Simulation summary

r2SCAN run on zirconium nickel silicide Zr2Ni2Si3 [Cmcm] finished: formation energy per atom = -0.83 eV atom⁻¹
r2SCAN+rVV10 run on AuTeI homobilayer finished: separation energy per unit area = 0.254 J/m2, interfacial shear stiffness = 10.5 GPa/nm, van der Waals gap (nucleus to nucleus) = 2.53 Å
r2SCAN run on silver cadmium aluminum telluride AgCdAlTe3 [I-42d] finished: formation energy per atom = -0.47 eV atom⁻¹
r2SCAN+rVV10 run on fcc Pt(111)/orthorhombic Ca2Ge(001) junction (remark: this method failed a lab check: work of separation) finished: work of separation per unit area = 2.98 J/m2
r2SCAN+rVV10 run on fcc Al(100)/hexagonal SrCuAs(10-10) junction finished: shortest interatomic distance across the interface = 2.34 Å, dipole-induced potential shift at the interface = 0.761 eV
r2SCAN+rVV10 with HSE06 band edges run on BN/antimonene bilayer finished: Ec(BN) - Ec(antimonene) = 2.27 eV
r2SCAN+rVV10 run on hexagonal Ru(0001)/cubic Rb2PtCl6(111) junction (remark: this method failed a lab check: work of separation) finished: work of separation per unit area = 1.02 J/m2
r2SCAN+rVV10 with HSE06 band edges run on tetragonal HfSiS(001)/orthorhombic AlInN2(100) [wurtzite (11-20)] interface (remark: this method failed a lab check: a barrier's change between two metals on one substrate) finished: Ec − EF at the interface = 1.69 eV, EF − Ev at the interface = 0.827 eV
r2SCAN+rVV10 with HSE06 band edges run on Fm-3m KCl(110) on P-62m NaO(10-10) finished: Ev(KCl) - Ev(NaO) = -2.64 eV, Ec(KCl) - Ec(NaO) = -0.0229 eV
r2SCAN+rVV10 run on cubic GaSb(110)/cubic PbSe(110) junction finished: work of separation per unit area = 0.919 J/m2, shortest interatomic distance across the interface = 2.50 Å, dipole-induced potential shift at the interface = 0.501 eV
HSE06 + spin-orbit coupling run on AlN/Al0.0625Ga0.9375N on AlN(0001) finished: Ec(Al0.0625Ga0.9375N) - Ec(AlN) = -1.35 eV, computed energy gap of AlN = 5.64 eV, computed energy gap of Al0.0625Ga0.9375N = 3.45 eV
HSE06 + spin-orbit coupling run on ZnxCd1−xSe (x = 0.1875)–CdxMg1−xSe (x = 0.6875) heterointerface (substrate: Zn0.125Cd0.875Se(001)) finished: Ec(Cd0.6875Mg0.3125Se) - Ec(Zn0.1875Cd0.8125Se) = 0.271 eV, Ev(Zn0.1875Cd0.8125Se) - Ev(Cd0.6875Mg0.3125Se) = 0.207 eV, computed energy gap of Zn0.1875Cd0.8125Se = 1.48 eV, computed energy gap of Cd0.6875Mg0.3125Se = 1.96 eV
r2SCAN+rVV10 run on rock-salt KI(110)/monoclinic As2Te3(001) junction finished: work of separation per unit area = 0.226 J/m2, shortest interatomic distance across the interface = 3.31 Å, dipole-induced potential shift at the interface = -0.676 eV
r2SCAN+rVV10 with HSE06 band edges run on orthorhombic Ca2Si(100)/tetragonal SnO2(110) interface finished: Ev(Ca2Si) - Ev(SnO2) = 3.43 eV, Ec(Ca2Si) - Ec(SnO2) = 1.26 eV
r2SCAN+rVV10 with HSE06 band edges run on monoclinic MgV2O6(201)/cubic HfO2(111) interface finished: Ev(MgV2O6) - Ev(HfO2) = -1.00 eV, Ec(MgV2O6) - Ec(HfO2) = -2.45 eV
dielectric-dependent PBE0 run on Sc0.9Ta0.1O1.6 gate dielectric on 4H-SiC (remark: a learned potential made the glass) finished: computed insulator band gap = 5.75 eV
r2SCAN+rVV10 run on fcc Cu(110)/orthorhombic Cd2GeAs4(001) junction finished: shortest interatomic distance across the interface = 2.38 Å, dipole-induced potential shift at the interface = 0.0504 eV
r2SCAN+rVV10 with HSE06 band edges run on P21/c Ba3As14(001) on Pca21 HfO2(100) finished: Ev(Ba3As14) - Ev(HfO2) = 2.08 eV, Ec(Ba3As14) - Ec(HfO2) = -2.20 eV
r2SCAN+rVV10 run on cubic CsCl(110)/orthorhombic BaMgF4(010) junction finished: work of separation per unit area = 0.619 J/m2, shortest interatomic distance across the interface = 2.85 Å, dipole-induced potential shift at the interface = -0.984 eV
r2SCAN+rVV10 run on 4H-CdBr2(0001) [4H polytype]/tetragonal PrSF(001) junction finished: work of separation per unit area = 0.213 J/m2, shortest interatomic distance across the interface = 3.62 Å, dipole-induced potential shift at the interface = -0.0881 eV
r2SCAN+rVV10 run on P4/mmm TiAl(001) on Fm-3m CaSe(100) (remark: this method failed a lab check: work of separation) finished: work of separation per unit area = 1.33 J/m2
r2SCAN+rVV10 run on P63/mmc C(0001) on Fm-3m HfB12(111) finished: Φ(C) − Φ(HfB12) = -1.02 eV
r2SCAN+rVV10 run on cubic PdCu3(110)/hexagonal GaN(11-20) junction finished: shortest interatomic distance across the interface = 1.96 Å, dipole-induced potential shift at the interface = -0.195 eV
r2SCAN+rVV10 run on R-3c Al2O3(01-12) on P63mc BeO(10-10) finished: work of separation per unit area = 1.18 J/m2, shortest interatomic distance across the interface = 1.62 Å, dipole-induced potential shift at the interface = 0.00477 eV